{"compound": "HfTaCN", "space_group": "P3m1", "method": "r²SCAN", "DOS near EF (about ±0.2 eV) [states/eV per atom]": 0.185, "⟨vF⟩ [10⁵ m/s]": 4.922}